Compound & Symmetry & System & Functional & Remark & Result \\
\hline
tetragonal SrHfO3 & - & Mo_Sr defect, on 1 of 8 sublattice sites & r2SCAN+D3(BJ) & doubtful: the cell's symmetry or starting geometry may have kept it from a lower structure & substitution energy 7.94 eV \\
Ag2Al & P4/nmm & (100) surface, 8.6 Å film & r2SCAN & - & density of states within about 0.2 eV of the Fermi level 0.332 states/eV per atom \\
monoclinic CoCu2Al8(0 0 1) & C2/m, monoclinic & 14.9-Å-thick slab & HSE06 & - & density of states within about 0.2 eV of the Fermi level 0.277 states/eV per atom \\
rhombohedral Zr2WVC4(11-20) & R3m, rhombohedral & 7.9-Å-thick slab & HSE12s & doubtful: it includes the strain energy of another functional's geometry & surface energy 2.87 J/m² \\
monoclinic Sc3Zn4Al2(0 1 0) & C2/m, monoclinic & 6.5-Å-thick slab & PBEsol & - & density of states within about 0.2 eV of the Fermi level 0.886 states/eV per atom \\
Mg3Rh3Bi & R-3m & neutral Bi vacancy, 28-atom cell & HSE06 & - & density of states within about 0.4 eV of the Fermi level 0.217 states/eV per atom \\
orthorhombic Hf4Zr2GaBi2 & Amm2, orthorhombic & - & LDA & doubtful: it includes the strain energy of another functional's geometry & formation energy -0.41 eV per atom \\
orthorhombic Ti2NbGe6(0 0 1) & C222, orthorhombic & 13.5-Å-thick slab & PBEsol & - & calculated band gap 0.00 eV \\
orthorhombic TiTa(1 0 0) & Cmmm, orthorhombic & 6.9-Å-thick slab & HSE12 & doubtful: the cells may differ in a second way, such as a distortion that only some of them made, so their differences needn't come from the stated change & density of states within about 0.2 eV of the Fermi level 1.049 states/eV per atom \\
rhombohedral NiAl6 & R-3, rhombohedral & - & PBEsol & - & density of states within about 0.4 eV of the Fermi level 0.372 states/eV per atom \\
tetragonal FePt2Ni & P4/mmm, tetragonal & Ru_Pt defect, on 1 of 16 sublattice sites & PBEsol & - & density of states within about 0.4 eV of the Fermi level 0.985 states/eV per atom; spin polarisation near the Fermi level -36.06 %; largest spin moment on one atom 3.172 μB \\
trigonal Rb2LiRhBr6(11-20) & P-3m1, trigonal & 7.3-Å-thick slab & HISS & - & calculated band gap 3.88 eV \\
monoclinic CuAlBr4 & C2, monoclinic & - & GW (G₀W₀@HSE06) & - & onset of strong absorption (10 per μm) 6.018 eV; reflectance at 589 nm 9.012 %; refractive index at 589 nm 1.858; extinction coefficient at 589 nm 0.000; refractive index at 193 nm 2.271; extinction coefficient at 193 nm 0.251 \\
tetragonal Sc2VAsO8 & I-4m2, tetragonal & - & PBEsol & doubtful: two programs disagree under PBEsol & hole mass (harmonic mean over directions) 3.456 m_e \\
alpha-Zn3V2O8 & - & Br_O defect (4-fold site), on 1 of 16 sublattice sites & HSE06 & - & calculated gap between filled and empty levels 2.588 eV; net spin moment of the cell 1 μB; largest spin moment on one atom 0.939 μB \\
tetragonal Hf2Ru(1 1 0) & P4/mmm, tetragonal & 6.8-Å-thick slab & HISS & - & calculated band gap 0.00 eV \\
stannite CuZn2InS4(1 0 0) & I-42m, tetragonal & 5.4-Å-thick slab & r2SCAN & - & surface energy 1.36 J/m² \\
monoclinic Cd2STe & Cm, monoclinic & - & r2SCAN & - & lattice constant a 16.24 Å; lattice constant b 4.418 Å; lattice constant c 7.578 Å \\
hexagonal GdCd3(10-10) & P6_3/mmc, hexagonal & 11.4-Å-thick slab & HSEsol & - & calculated band gap 0.00 eV \\
monoclinic HgZnSe2(0 1 0) & Cm, monoclinic & 8.3-Å-thick slab & PET-MAD-S 1.6 (machine-learned potential) & - & surface energy 0.29 J/m² \\
cubic Cs2NaAlF6 & Fm-3m, cubic & neutral Na_Al defect, 40-atom supercell & revTPSS & - & net spin moment of the cell 2 μB; largest spin moment on one atom 0.193 μB \\
zinc-blende MgSe & - & Si_Mg defect, 3.7% Si doping & HSE06 & - & lattice constant a 5.964 Å; mean distance from the doped site to its 4 nearest neighbours 2.659 Å; change in volume per atom 0.545 % \\
cubic PtCu & Pm-3m, cubic & - & r2SCAN+SOC & - & volume 13.4 Å³ per atom \\
RbAg3Te2 & C2/m & (110) surface, 4.3 Å film & HSE06 & - & calculated smallest direct gap 2.657 eV \\
tetragonal ZrNbGa & P4/nmm, tetragonal & - & PBEsol+DMFT & - & calculated band gap 0.00 eV \\
hexagonal Pt2Zn3Sn2 & P6_3/mmc, hexagonal & - & LDA & - & density of states within about 0.4 eV of the Fermi level 0.277 states/eV per atom \\
alpha-cristobalite BeF2 & P41212 & (001) surface, 9.9 Å film & HSE06 & - & mean distance to the nearest neighbour 1.504 Å; distance between the film's outermost nuclei 9.037 Å; shortest distance between two atoms 1.400 Å \\
RhCu3Al6 & P3m1 & (11-20) surface, 8.3 Å film & r2SCAN+D3(BJ) & doubtful & density of states within about 0.2 eV of the Fermi level 0.269 states/eV per atom \\
cubic Ba2OsH6(1 1 1) & Fm-3m, cubic & 4.6-Å-thick slab & vdW-DF2 & - & surface energy 0.53 J/m² \\
orthorhombic Mo3VTe8 & Imm2, orthorhombic & neutral v_Mo defect (site 2 of 2), 24-atom simulation cell, with respect to the elemental phases & PET-OMat-S (machine-learned potential) & doubtful: it includes the strain energy of another functional's geometry & formation energy 2.40 eV \\
orthorhombic TaCo5(1 0 0) & Cmmm, orthorhombic & 3.6-Å-thick slab & r2SCAN+rVV10 & doubtful & spin polarisation near the Fermi level -26.94 % \\
GeSiCSn & Pmm2 & - & LDA & doubtful: it includes the strain energy of another functional's geometry & formation energy 0.50 eV per atom \\